Simulation summary

| Compound | Symmetry | Functional | Largest ωLO among the polar modes [1/cm] |
|---|---|---|---|
| Ba3Hf2Se7 | I4/mmm | r2SCAN and r2SCAN+rVV10 | 276 |
| LaMgB5O10 | P21/c | r2SCAN | 1468 |
| ordered Ga0.75Al0.25Sb | P-43m, no. 215 | r2SCAN and r2SCAN+rVV10 | 324 |
| Cu3Nb2O8 | P-1, no. 2 | r2SCAN and HSE06 | 911 |
| CaAl2P2 | P63/mmc, no. 194 | r2SCAN | 424 |
| La3CoO6 | Cmc21 | r2SCAN+U and HSE06 | 667 |
| RuOF2 | Immm, no. 71 | r2SCAN+rVV10 and HSE06 | 992 |
| ordered Mg0.2Hg0.4Cd0.4Se | I-4m2, no. 119 | r2SCAN and r2SCAN+rVV10 | 313 |
| LaNbO4 | P2/c, no. 13 | r2SCAN | 825 |
| KSnSb | P63mc | r2SCAN and r2SCAN+rVV10 | 178 |
| K3FeO3 | C2/m, no. 12 | r2SCAN+U and HSE06 | 672 |
| Sr(OH)2 | Pnma | r2SCAN | 3784 |
| Ca6N2Se3 | R-3c, no. 167 | r2SCAN | 555 |
| BaSnS3 | Pnma, no. 62 | r2SCAN and r2SCAN+rVV10 | 340 |
| CsBr3 | Pnma, no. 62 | r2SCAN and r2SCAN+rVV10 | 230 |
| BaMg2(PO4)2 | R-3 | r2SCAN | 1172 |
| Ag2ZrTeO6 | R-3, no. 148 | r2SCAN | 773 |
| MgAl2Se4 | R-3m | r2SCAN and r2SCAN+rVV10 | 481 |
| CuIn5Se4S4 | P-42m, no. 111 | r2SCAN and r2SCAN+rVV10 | 349 |
| Ba2RuF8 | C2/m, no. 12 | r2SCAN and HSE06 | 687 |
| AgCrTiS4 | Cm, no. 8 | r2SCAN and PBEsol+U | 385 |
| LiAg3Ru2O6 | C2/m, no. 12 | PBEsol+U | 695 |
| BaCaZnS3 | Cmcm, no. 63 | r2SCAN | 337 |
| NiCoTeO6 | P42nm | PBEsol+U | 723 |